Calculated properties

| compound | symmetry | system | theory | result |
|---|---|---|---|---|
| SrSbSe3 | R-3 | sheet, 2 layers | rev-vdW-DF2 | IP 6.10 eV |
| In2SeS | P-3m1 | - | hybrid DFT (HSE06) | calculated bandgap 1.40 eV |